First-principles data

transition-state theory on r2SCAN+rVV10 predicts that the reaction Ru(chd)(cymene·H)* + H2 → RuH(chd)* + cymene·H2 (with further changes of bonds) on amorphous WO3 with 4.1 OH per nm² (a model of tungsten's native oxide), carrying the product of O-H* + Ru(cymene)(chd) → O-Ru(chd)(cymene·H)* (1.46 nm² cell, gas at 10 Pa) (remark: not checked against measurements; a lower path may exist; one patch of a glass that a learned potential made; other bonds change too) has a common logarithm of the rate coefficient for the reverse process (per second) at 250 °C of 2.7.
transition-state theory on HSE06-D3(BJ)//r2SCAN+rVV10 gives the reaction Hf(NMe2)4 → Hf(NMe2)3* + NMe2* (Hf(NMe2)4 = tetrakis(dimethylamido)hafnium) at a full inhibitor layer of butanethiol (bound by BuSH + OH* → C4H9S* + H2O; 5.5 per nm²) on hydroxylated (0001) face of hexagonal wurtzite ZnO with OH in bridging positions at 5.6 groups per nm² (1.44 nm² cell, gas at 10 Pa) (remark: not checked against measurements; from a constrained structure, not a true saddle; the final products' energy is unknown; the polar slab has an unscreened field; with estimated vibrations) a log10 of the site-normalized net reaction rate in s⁻¹ at 150 °C, with competing channels neglected of -120.8, a log10 of the site-normalized net reaction rate in s⁻¹ at 250 °C, with competing channels neglected of -99.2 and a log10 of the site-normalized net reaction rate in s⁻¹ at 350 °C, with competing channels neglected of -84.5.
HSE06-D3(BJ)//r2SCAN+rVV10 predicts that the reaction Hf(NMe2)4 → HfC8H24N4(H)* (in which the surface's O-H bond parts, with what it took from the surface in brackets; Hf(NMe2)4 = tetrakis(dimethylamido)hafnium) at a full inhibitor layer of benzoic acid (bound by PhCOOH + OH* → C7H5O2* + H2O; 5.0 per nm²), less one molecule per cell, on a-HfO2 with an OH site density of 6.7 sites/nm² (1.19 nm² cell) (remark: not checked against measurements; one patch of a glass that a learned potential made) has an adsorbed-product state energy with respect to the isolated reactants of -0.18 eV.
r2SCAN+rVV10 predicts that the reaction C7H18NSi* + H2O → SiMe3(NEt2) + OH* at a full inhibitor layer of (diethylamino)trimethylsilane (bound by SiMe3(NEt2) → SiC7H18N* + ½ H2; 1.9 per nm²) on bare Ru(0001) (1.57 nm² cell) has a zero-point correction to the activation energy measured from the separated reactants of -0.05 eV.
rev-vdW-DF2//r2SCAN+rVV10 gives the reaction Mo(CO)6 → Mo(CO)5* + CO* at a full inhibitor layer of ethanol (bound by EtOH → C2H5O* + ½ H2; 6.7 per nm²) on pristine TiN(100) (1.78 nm² cell) (remark: not checked against measurements; from a constrained structure, not a true saddle) an apparent barrier (transition state vs. separated reactants) of 1.77 eV and an inhibitor-induced shift in transition-state energy (inhibited minus uninhibited surface, each at its best site) of 2.34 eV.
rev-vdW-DF2//r2SCAN+rVV10 gives the reaction C3H8N* + H2 → NMe3 + H* at a full inhibitor layer of trimethylamine (bound by NMe3 → C3H8N* + ½ H2; 3.3 per nm²) on bare (110) face of molybdenum (1.54 nm² cell) (remark: r2SCAN+rVV10 missed its lab check on layers' densities and losses; the saddle may be that of another motion) an Ea from the adsorbed state of 0.27 eV, an apparent barrier (transition state vs. separated reactants) of 0.17 eV and a highest barrier measured from an on-path minimum of 1.55 eV.
transition-state theory on HSE06-D3(BJ)//r2SCAN+rVV10 gives the reaction Mo(C6H6)(C6H6·H)* + H2 → Mo(C6H6·H)(H2)* + C6H6 (with the co-reactant's H-H bond parted) on amorphous Ta2O5 with 4.7 OH/nm² after O-H* + Mo(C6H6)2 → O-Mo(C6H6)(C6H6·H)* (1.27 nm² cell, gas at 10 Pa) (remark: not checked against measurements; a lower path may exist; from a constrained structure, not a true saddle; one patch of a glass that a learned potential made; the slab has a lower form; with estimated vibrations) a log10 of the site-normalized net reaction rate in s⁻¹ at 150 °C, with competing channels neglected of -7.5, a log10 of the site-normalized net reaction rate in s⁻¹ at 250 °C, with competing channels neglected of -5.0, a log10 of the site-normalized net reaction rate in s⁻¹ at 350 °C, with competing channels neglected of -3.4 and a log10 of the site-normalized net reaction rate in s⁻¹ at 450 °C, with competing channels neglected of -2.3.
r2SCAN+rVV10 gives the reaction Ru(tmm)(CO)3 → Ru(tmm)(CO)2* + CO* (Ru(tmm)(CO)3 = tricarbonyl(trimethylenemethane)ruthenium) at a full inhibitor layer of 1,2,4-triazole (bound by triazole → C2H2N3* + ½ H2; 5.4 per nm²) on bare Cu(111) (1.48 nm² cell) (remark: not checked against measurements; a spectator ligand has slipped on or left its metal; the inhibitors move aside, over an unknown barrier) an apparent barrier (transition state vs. separated reactants) of 1.74 eV, an Ea from the adsorbed state of 2.20 eV and an inhibitor-induced shift in transition-state energy (inhibited minus uninhibited surface, each at its best site) of 2.36 eV.
transition-state theory on r2SCAN+rVV10 predicts that the reaction MoF6 → MoF5* + F* at a full inhibitor layer of ethanol (bound by EtOH + OH* → C2H5O* + H2O; 5.4 per nm²), less one molecule per cell, on a-Al2O3 with an OH site density of 7.2 sites/nm² (1.11 nm² cell, gas at 10 Pa) (remark: not checked against measurements; one patch of a glass that a learned potential made; the inhibitors move aside, over an unknown barrier; the slab has a lower form; with estimated vibrations) has a decadic logarithm of the rate coefficient in s⁻¹ for reaction out of the adsorbed state at 400 °C of 3.7.
transition-state theory on r2SCAN+rVV10 gives the reaction O-[C6H11]* + HfCl4 → O-HfCl3* + [C6H11]Cl* at a full inhibitor layer of 3-hexyne (bound by hexyne + H* → C6H11*; 2.8 per nm²), less one molecule per cell, on wurtzite CoO(0001) with 5.7 bridging OH per nm² (a model of cobalt's native oxide) (1.40 nm² cell, gas at 10 Pa) (remark: not checked against measurements; an unconfirmed saddle; with estimated vibrations) a log10 of the prefactor of the reaction from the adsorbed state in s⁻¹ at 250 °C of 13.1 and a decadic logarithm of the rate coefficient in s⁻¹ for reaction out of the adsorbed state at 250 °C of -16.0.
HSE06-D3(BJ)//r2SCAN+rVV10 predicts that the reaction Si-H* + Hf(NEtMe)4 → Si-NEtMe* + HfH(NEtMe)3 (Hf(NEtMe)4 = tetrakis(ethylmethylamido)hafnium) on (101) face of α-cristobalite (SiO2) bearing 4.9 silicon–hydrogen bonds per square nanometer (1.63 nm² cell) (remark: r2SCAN+rVV10 missed its lab check on barriers; an unconfirmed saddle) has an Ea from the adsorbed state of 0.52 eV and an apparent barrier (transition state vs. separated reactants) of -0.34 eV.
transition-state theory on optB88-vdW//r2SCAN+rVV10 gives the reaction Ge-H* + RuO4 → Ge-(RuO4·H)* on H/Ge(100)-(2×1) at one H per dimer atom (1.28 nm² cell, gas at 10 Pa) (remark: r2SCAN+rVV10 missed its lab check on sticking probabilities; a lower path may exist; the path was followed in a higher electronic state) a common logarithm of the rate coefficient for the reverse process (per second) at 250 °C of -4.3 and a log10 of the fraction of impinging molecules that react at 250 °C of 0.0.
optB88-vdW//r2SCAN+rVV10 gives the reaction MoCl5 → MoCl4* + Cl* (opening one of the surface's Si-Si bonds) on Si(110):H with one Si–H bond per top-layer atom (1.25 nm² cell) (remark: r2SCAN+rVV10 missed its lab check on barriers; a higher saddle may lie on the way; a spin crossing wasn't calculated; other bonds change too) an Ea from the adsorbed state of 1.36 eV, an apparent barrier (transition state vs. separated reactants) of 0.72 eV and a highest barrier measured from an on-path minimum of 1.42 eV.
r2SCAN+rVV10 gives the reaction N-H* + Mn(EtCp)2 → N-Mn(EtCp)* + EtCpH (Mn(EtCp)2 = bis(ethylcyclopentadienyl)manganese) on a-Si3N4 with an areal density of 4.3 per nm² for NH2 and 4.3 per nm² for NH (1.16 nm² cell) (remark: one patch of a glass that a learned potential made; the slab has a lower form) a H–C separation at the saddle point for the bond that forms of 1.38 angstrom, a Mn–N separation at the saddle point for the bond that forms of 2.07 angstrom, a dTS(N–H) of the bond cleaved in the reaction of 1.36 angstrom, a smallest of the 5 scissile manganese–carbon bond distances at the transition state of 3.58 angstrom, a longest of the 5 scissile Mn–C bond lengths in the TS geometry of 3.88 angstrom and a lower bound on ν_imag of the transition state of 1042 cm-1.
ωB97M-V//r2SCAN+rVV10 gives the reaction O-H* + Zr(NMe2)4 → O-Zr(NMe2)3* + HNMe2 (Zr(NMe2)4 = tetrakis(dimethylamido)zirconium) at a full inhibitor layer of acetylacetone (enol) (bound by Hacac + OH* → C5H7O2* + H2O; 3.0 per nm²) on hydroxylated monoclinic ZrO2(-111), with 4.5 bridging OH per nm² (1.33 nm² cell) (remark: not checked against measurements; the inhibitors move aside, over an unknown barrier) an apparent barrier (transition state vs. separated reactants) of 1.89 eV, an Ea from the adsorbed state of 2.65 eV, an inhibitor-induced shift in transition-state energy (inhibited minus uninhibited surface, each at its best site) of 4.60 eV, an adsorbed-product state energy with respect to the isolated reactants of 1.68 eV and an energy of the separated products relative to the separated reactants of 0.80 eV.
r2SCAN+rVV10 predicts that the reaction MoCl5 → MoCl4* + Cl* at a full inhibitor layer of phenylphosphonic acid (bound by PhPO3H2 → PC6H6O3* + ½ H2; 2.0 per nm²), less one molecule per cell, on bare W(110) (1.48 nm² cell) (remark: not checked against measurements; from a constrained structure, not a true saddle) has an apparent barrier (transition state vs. separated reactants) of -6.74 eV, an Ea from the adsorbed state of 0.04 eV and an inhibitor-induced shift in transition-state energy (inhibited minus uninhibited surface, each at its best site) of 0.01 eV.
HSE06-D3(BJ)//r2SCAN+rVV10 gives the reaction HfCp(NMe2)3 → Hf(C5H5)(NMe2)2* + NMe2* (with further changes of bonds; HfCp(NMe2)3 = (cyclopentadienyl)tris(dimethylamido)hafnium) on a-InGaZnO4 with an OH site density of 6.9 sites/nm² (1.16 nm² cell) (remark: r2SCAN+rVV10 missed its lab check on barriers; a lower path may exist; crowded by its periodic images; one patch of a glass that a learned potential made; the slab has a lower form) an Ea from the adsorbed state of 1.29 eV and an apparent barrier (transition state vs. separated reactants) of -1.18 eV.
optB88-vdW//r2SCAN+rVV10 gives the reaction MoO2Cl2 → MoO2Cl* + Cl* on bare (111) face of rhodium (0.99 nm² cell) (remark: not checked against measurements; its electronic state is in doubt; r2SCAN+rVV10's magnetism here may be an artefact) a reaction energy to the adsorbed products relative to the separated reactants (annealed surface) of -2.56 eV.
rev-vdW-DF2//r2SCAN+rVV10 gives the reaction Ru(tmm)(CO)3 → C7H5O3Ru* + H* (by C-H scission; Ru(tmm)(CO)3 = tricarbonyl(trimethylenemethane)ruthenium) at a full inhibitor layer of trimethoxy(propyl)silane (bound by Si(nPr)(OMe)3 → SiC6H15O3* + ½ H2; 1.4 per nm²) on bare (0001) face of cobalt (1.47 nm² cell) (remark: not checked against measurements; the inhibitors move aside, over an unknown barrier; the top may be a constrained point on the way into the layer) an apparent barrier (transition state vs. separated reactants) of 0.32 eV and an inhibitor-induced shift in transition-state energy (inhibited minus uninhibited surface, each at its best site) of 2.50 eV.
HSE06-D3(BJ)//r2SCAN+rVV10 gives tetrakis(dimethylamido)hafnium adsorbed on a full inhibitor layer of butanethiol (bound by BuSH + OH* → C4H9S* + H2O; 4.1 per nm²) on model native oxide of Mo: a-MoO3, 4.1 OH nm⁻² (1.46 nm² cell) (remark: not checked against measurements; one patch of a glass that a learned potential made) an adsorption energy for molecular (undissociated) adsorption, negative if favorable of -0.89 eV.
transition-state theory on optB88-vdW//r2SCAN+rVV10 (no better than guessing on published processes) gives the initial uptake of Mo(CO)6 with no inhibitor on TiN(111), with a full layer of NH in the places of the next N versus amorphous SiO2 with 4.1 OH per nm² (precursor at 10 Pa) (remark: r2SCAN+rVV10 missed its lab check on sticking probabilities; first steps on ideal surfaces, not a film's selectivity; one patch of a glass that a learned potential made; the slab has a lower form; this approach missed its lab check on selectivity; uptake on NH-covered TiN may be too low) a base-10 logarithm of the ratio of the uptake rate on NH-covered TiN to that on SiO2 at 150 °C of -4.8, a base-10 logarithm of the ratio of the uptake rate on NH-covered TiN to that on SiO2 at 250 °C of -3.6 and a base-10 logarithm of the ratio of the uptake rate on NH-covered TiN to that on SiO2 at 350 °C of -2.8.
r2SCAN+rVV10 predicts that the reaction O-H* + MoO2Br2 → O-MoO2Br* + HBr on Ru(0001) surface covered by disordered RuO2 with 3.8 OH/nm² (Ru native-oxide model) (1.57 nm² cell) (remark: this method missed its lab check on barriers; one patch of a glass that a learned potential made) has an apparent barrier (transition state vs. separated reactants) of -1.20 eV.
transition-state theory on rev-vdW-DF2//r2SCAN+rVV10 gives the reaction Ru(tmm)(CO)3 → C7H5O3Ru* + H* (by C-H scission; Ru(tmm)(CO)3 = tricarbonyl(trimethylenemethane)ruthenium) at a full inhibitor layer of (dimethylamino)trimethylsilane (bound by SiMe3(NMe2) → SiC5H14N* + ½ H2; 1.9 per nm²), less one molecule per cell, on bare (111) face of iridium (1.59 nm² cell, gas at 10 Pa) (remark: not checked against measurements; other bonds change too; with estimated vibrations) a common logarithm of the rate coefficient for the reverse process (per second) at 250 °C of 10.2 and a log10 of the fraction of impinging molecules that react at 250 °C of 0.0.
optB88-vdW//r2SCAN+rVV10 predicts that the reaction C5H7O2* + H2O → Hacac + OH* at a full inhibitor layer of acetylacetone (enol) (bound by Hacac → C5H7O2* + ½ H2; 2.4 per nm²) on bare (111) face of platinum (1.67 nm² cell) (remark: r2SCAN+rVV10 missed its lab check on layers' densities and losses; other bonds change too) has an adsorbed-product state energy with respect to the isolated reactants of 0.18 eV, an energy of the separated products relative to the separated reactants of 1.07 eV and an energy required to desorb the gaseous product of 0.90 eV.
transition-state theory on r2SCAN+rVV10 predicts that the reaction [C5H14NSi]* + Ru(tmm)(CO)3 → [C5H14NSi]Ru(tmm)(CO)2* + CO (Ru(tmm)(CO)3 = tricarbonyl(trimethylenemethane)ruthenium) at a full inhibitor layer of (dimethylamino)trimethylsilane (bound by SiMe3(NMe2) → SiC5H14N* + H*; 2.7 per nm²) on adsorbate-free (111) surface of CoSi2 whose outermost trilayer is Si-Co-Si (1.10 nm² cell, gas at 10 Pa) (remark: not checked against measurements; from a constrained structure, not a true saddle; with estimated vibrations) has a log10 of the prefactor of the reaction from the adsorbed state in s⁻¹ at 250 °C of 10.7 and a decadic logarithm of the rate coefficient in s⁻¹ for reaction out of the adsorbed state at 250 °C of -24.9.